{"formula": "Pt3Au2", "sg": "P-3m1", "case": "+1% biaxial strain in the (11-20) plane", "xc": "mBEEF", "average volume per atom [A^3/atom]": 15.7}
{"formula": "PtIr2CuAl4", "sg": "P4mm", "xc": "HSE06", "calculated bandgap energy [eV]": 0.00}
{"formula": "TaMo₂Si₆", "sg": "C222", "xc": "PBEsol", "remark": "without LO-TO splitting", "top zone-centre optical mode [1/cm]": 427}
{"formula": "ZnPb₄S₂Te₃", "sg": "R3m", "xc": "PBEsol", "remark": "doubtful: the gap is so narrow that the bands may be inverted", "mh* (harmonic average over directions) [m_0]": 0.755}
{"formula": "HfTiAsP", "sg": "P6₃mc", "xc": "PBEsol+DMFT", "long-time d-shell moment in the paramagnet (maximum over sites) [Bohr magnetons]": 0.118, "instantaneous d-shell moment (maximum over sites) [Bohr magnetons]": 1.614, "quasiparticle mass enhancement factor m*/mb": 1.120}
{"formula": "K₂Li₂SnSe₄", "sg": "C2/m", "xc": "WC", "remark": "doubtful", "mh* (harmonic average over directions) [m_0]": 0.512}
{"formula": "Ag₂SnSe₃", "sg": "Imm2", "xc": "MACE-MPA-0 (machine-learned potential)", "remark": "without LO-TO splitting", "top zone-centre optical mode [1/cm]": 207}
{"formula": "MgNi₂P₂", "sg": "I4/mmm", "xc": "HSE06", "calculated bandgap energy [eV]": 0.00}
{"formula": "Cd₂ScBiO₆", "sg": "R3", "xc": "MACE-MPA-0 (machine-learned potential)", "B0 [GPa]": 140}
{"formula": "In₂Te₅", "sg": "C2/m", "xc": "MS0", "mh* (harmonic average over directions) [m_0]": 0.297}
{"formula": "ordered GaP₀.₅Sb₀.₅", "sg": "C2/m", "xc": "PET-OMat-S (machine-learned potential)", "average volume per atom [A^3/atom]": 20.7}
{"formula": "Ba4H4ICl3", "sg": "I4mm", "xc": "r2SCAN", "crystal density [g/cc]": 4.346, "average nearest-neighbor distance [Å]": 2.889, "a-axis lattice constant [Å]": 6.372, "c [Å]": 14.80, "mean bond length between the Cl site and its 14 nearest neighbours [Å]": 3.575}